Simulation summary

When gaseous Hf(NiPr2)(OMe)3⁻ (doublet, anion of: (diisopropylamido)trimethoxohafnium) is calculated with ωB97X-D3(BJ) (remark: the ion is at best metastable), the Hirshfeld charge on the Hf atom is 0.49 e, the Hirshfeld charge on the diisopropylamido ligand is -0.40 e, the least positive Hirshfeld charge on one methoxo ligand is -0.39 e, the most positive Hirshfeld charge on one methoxo ligand is -0.34 e, the Hirshfeld spin population on the Hf atom is 0.69 and the Hirshfeld spin population on the diisopropylamido ligand is 0.07. We ran ωB97X-D3(BJ) on gaseous Hf(OMe)3(OSiMe3)⁻ (doublet, anion of: trimethoxo(trimethylsiloxo)hafnium) (remark: the ion is at best metastable) and found that its Hirshfeld charge on the Hf atom is 0.52 e, its least positive Hirshfeld charge on one methoxo ligand is -0.35 e, its most positive Hirshfeld charge on one methoxo ligand is -0.33 e, its Hirshfeld charge on the trimethylsiloxo ligand is -0.49 e, its Hirshfeld spin population on the Hf atom is 0.84 and its lowest Hirshfeld spin population on one methoxo ligand is 0.03.